According to LDA, a NaAlSi(100) slab [#129] (12.3 Å thin film) (remark: doubtful: it includes the strain energy of another functional's geometry) has a surface energy per unit area of 0.72 J m-2.